Calculated properties

According to HSE06 (partly with r2SCAN force constants) + T-matrix and Boltzmann transport, As on O's site in beta-Ga2O3 (space group C2/m) (threefold (two tetrahedral Ga neighbors) O site, charge -1, As relaxed off the site, no free-carrier scattering, 1e20 defects/cm³) (remark: the same calculation in r2SCAN missed its lab check on dopants that give free carriers; the defect's scattering is probably a little low) has a mean phonon-defect scattering rate from the force-constant change alone (1.5 THz) of 10 ns⁻¹, a mean phonon-defect scattering rate from the force-constant change alone (2 THz) of 64 ns⁻¹, a mean phonon-defect scattering rate from the force-constant change alone (3 THz) of 130 ns⁻¹, a mean phonon-defect scattering rate from the force-constant change alone (4 THz) of 120 ns⁻¹ and a mean phonon-defect scattering rate from the force-constant change alone (6 THz) of 110 ns⁻¹.

According to PBEsol (partly with r2SCAN force constants) + T-matrix and Boltzmann transport, interstitial N in 3C-SiC (space group F-43m) (neutral, 1 unpaired electron, 1e20 defects/cm³) (remark: the same calculation in r2SCAN missed its lab check; leaves out scattering by the defect's spin or reorientation; from a small supercell, whose images affect the defect strongly; rough, as its distortion may be an artifact of one k-point) has a mean phonon-defect scattering rate from the force-constant change alone (2 THz) of 0.91 ns⁻¹, a mean phonon-defect scattering rate from the force-constant change alone (3 THz) of 7.2 ns⁻¹, a mean phonon-defect scattering rate from the force-constant change alone (4 THz) of 52 ns⁻¹, a mean phonon-defect scattering rate from the force-constant change alone (6 THz) of 190 ns⁻¹, a mean phonon-defect scattering rate from the force-constant change alone (8 THz) of 100 ns⁻¹ and a mean phonon-defect scattering rate from the force-constant change alone (12 THz) of 60 ns⁻¹.

According to HSE06 (partly with r2SCAN force constants) + T-matrix and Boltzmann transport, K_Ga in zinc blende GaAs (space group F-43m) (1×10²⁰ cm⁻³ defects in the -2 charge state, K displaced from the lattice site on relaxation, without phonon–carrier scattering) (remark: the same calculation in r2SCAN missed its lab check on dopants that give free carriers; the defect's scattering is probably a little low; from a small supercell, whose images affect the defect strongly; rough, as an atom is too loosely held to be harmonic) has a mean phonon-defect scattering rate from the force-constant change alone (0.5 THz) of 0.23 ns⁻¹, a mean phonon-defect scattering rate from the force-constant change alone (1 THz) of 45 ns⁻¹, a mean phonon-defect scattering rate from the force-constant change alone (1.5 THz) of 54 ns⁻¹, a mean phonon-defect scattering rate from the force-constant change alone (2 THz) of 100 ns⁻¹, a mean phonon-defect scattering rate from the force-constant change alone (3 THz) of 78 ns⁻¹ and a mean phonon-defect scattering rate from the force-constant change alone (4 THz) of 32 ns⁻¹.

According to PBEsol (partly with r2SCAN force constants) + T-matrix and Boltzmann transport, O on As's site in zinc-blende AlAs (space group F-43m) (charge -1, O relaxed off the site, no free-carrier scattering, 1e20 defects/cm³) (remark: the same calculation in r2SCAN missed its lab check on dopants that give free carriers; the defect's scattering is probably a little low) has a mean phonon-defect scattering rate from the force-constant change alone (0.5 THz) of 0.058 ns⁻¹, a mean phonon-defect scattering rate from the force-constant change alone (1 THz) of 1.2 ns⁻¹, a mean phonon-defect scattering rate from the force-constant change alone (1.5 THz) of 12 ns⁻¹, a mean phonon-defect scattering rate from the force-constant change alone (2 THz) of 62 ns⁻¹, a mean phonon-defect scattering rate from the force-constant change alone (3 THz) of 110 ns⁻¹ and a mean phonon-defect scattering rate from the force-constant change alone (4 THz) of 120 ns⁻¹.

At the r2SCAN + T-matrix and Boltzmann transport level, As_B in zinc blende BP (space group F-43m) (charge state +1, 1 unpaired electron, free-carrier scattering neglected, defect concentration 1 × 10²⁰ cm⁻³) (remark: this method missed its lab check on dopants that give free carriers; leaves out scattering by the defect's spin or reorientation) shows a mean phonon-defect scattering rate from the force-constant change alone (1.5 THz) of 0.11 ns⁻¹, a mean phonon-defect scattering rate from the force-constant change alone (2 THz) of 0.37 ns⁻¹, a mean phonon-defect scattering rate from the force-constant change alone (3 THz) of 2.5 ns⁻¹, a mean phonon-defect scattering rate from the force-constant change alone (4 THz) of 15 ns⁻¹, a mean phonon-defect scattering rate from the force-constant change alone (6 THz) of 200 ns⁻¹ and a mean phonon-defect scattering rate from the force-constant change alone (8 THz) of 110 ns⁻¹.

At the r2SCAN + T-matrix and Boltzmann transport level, H_O in corundum (Al2O3) (+1 charge state, 1 × 10²⁰ defects per cm³, excluding phonon scattering by free carriers) (remark: this method missed its lab check on dopants that give free carriers; the defect's scattering is probably a little low) shows a mean phonon-defect scattering rate from the force-constant change alone (2 THz) of 0.28 ns⁻¹, a mean phonon-defect scattering rate from the force-constant change alone (3 THz) of 1.5 ns⁻¹, a mean phonon-defect scattering rate from the force-constant change alone (4 THz) of 5.8 ns⁻¹, a mean phonon-defect scattering rate from the force-constant change alone (6 THz) of 70 ns⁻¹, a mean phonon-defect scattering rate from the force-constant change alone (8 THz) of 76 ns⁻¹ and a mean phonon-defect scattering rate from the force-constant change alone (12 THz) of 81 ns⁻¹.

According to HSE06 (partly with r2SCAN force constants) + T-matrix and Boltzmann transport, As_Zn in wurtzite ZnO (+3 charge state, 1 × 10²⁰ defects per cm³, excluding phonon scattering by free carriers) (remark: the same calculation in r2SCAN missed its lab check on dopants that give free carriers; the defect's scattering is probably a little low; the longest shear waves are probably too slow) has a mean phonon-defect scattering rate from the force-constant change alone (0.5 THz) of 0.051 ns⁻¹ and a mean phonon-defect scattering rate from the force-constant change alone (1 THz) of 0.85 ns⁻¹.

According to r2SCAN + T-matrix and Boltzmann transport, S_As in zinc blende InAs (space group F-43m) (+1 charge state, 1 × 10²⁰ defects per cm³, excluding phonon scattering by free carriers) (remark: this method missed its lab check on dopants that give free carriers; the defect's scattering is probably a little low; the host's gap nearly or wholly closes in this functional) has a mean phonon-defect scattering rate from the force-constant change alone (0.5 THz) of 0.0050 ns⁻¹, a mean phonon-defect scattering rate from the force-constant change alone (1 THz) of 0.35 ns⁻¹, a mean phonon-defect scattering rate from the force-constant change alone (1.5 THz) of 8.2 ns⁻¹ and a mean phonon-defect scattering rate from the force-constant change alone (2 THz) of 7.7 ns⁻¹.